Calculated properties

LAK predicts that AlGaIn2Sb2As2 [Cm] (remark: doubtful: it includes the strain energy of another functional's geometry) has an energy of formation of -0.34 eV/atom.
SevenNet-l3i5 (machine-learned potential) predicts that ZnSr2O3 [P-3m1] has an energy of formation of -2.14 eV/atom.
BLYP predicts that Ir2PdCu3Fe6 [P4/mmm] (remark: doubtful: it includes the strain energy of another functional's geometry) has an energy of formation of 0.13 eV/atom.
RPA@r²SCAN gives V4SnC2Se [P-6m2] an energy of formation of -0.52 eV/atom.
DFT (LDA) gives AgPt2 [Cmmm] (remark: doubtful: it includes the strain energy of another functional's geometry) an energy of formation of 0.09 eV/atom.
DFT-r2SCAN gives BaSrTe2 [P4/mmm] an energy of formation of -2.06 eV/atom.
rVV10 predicts that BiCu2 [P63/mmc] (remark: doubtful: it includes the strain energy of another functional's geometry) has an energy of formation of 0.37 eV/atom.
DFT-HSE06 predicts that YHfNO2 [I212121] has an energy of formation of -3.01 eV/atom.
DFT-HSE06 gives Cr6Ti2C4AsP3 [Cm] (remark: doubtful: it includes the strain energy of another functional's geometry) an energy of formation of -0.29 eV/atom.
DFT-r2SCAN predicts that AgLiC2 [P-6m2] has an energy of formation of 0.29 eV/atom.
SevenNet-l3i5 (machine-learned potential) predicts that V2NiCoSb4 [P-3m1] has an energy of formation of -0.04 eV/atom.
DFT-PBEsol gives Pt5Cu2Al7 [Cmmm] an energy of formation of -0.76 eV/atom.
DFT-r2SCAN predicts that TiLiRbF6 [P312] has an energy of formation of -3.53 eV/atom.
DFT-r2SCAN predicts that chalcopyrite MgGeP2 has an energy of formation of -0.40 eV/atom.
MACE-MPA-0 (machine-learned potential) predicts that InNaAs [C2/m] has an energy of formation of -0.35 eV/atom.
HSE06+D3(BJ) gives STe2 [Fmm2] (remark: doubtful: it includes the strain energy of another functional's geometry) an energy of formation of 0.23 eV/atom.
PET-OMat-S (machine-learned potential) gives Al4Pd5Lu [P4/mmm] an energy of formation of -0.86 eV/atom.
DFT-PBEsol gives FeSn [C2/m] (spins ferromagnetic) an energy of formation of -0.02 eV/atom.
SOGGA gives SrCa5Ir2O12 [P1] (remark: doubtful: it includes the strain energy of another functional's geometry) an energy of formation of -2.13 eV/atom.
SevenNet-l3i5 (machine-learned potential) gives WCo [Pm-3m] (remark: not the ground state) an energy of formation of 0.27 eV/atom.
vdW-DF-cx gives TaGe2 [Fddd] (remark: doubtful: it includes the strain energy of another functional's geometry) an energy of formation of -0.05 eV/atom.
DFT-PBEsol predicts that Zn3Cd2MgTe6 [Cm] has an energy of formation of -0.44 eV/atom.
r²SCAN+rVV10 gives ordered Ba0.5Sr0.5O [P-3m1] (remark: doubtful: it includes the strain energy of another functional's geometry) an energy of formation of -2.91 eV/atom.
TPSS gives SnCdPb6S8 [P2/m] (remark: doubtful: it includes the strain energy of another functional's geometry) an energy of formation of -0.55 eV/atom.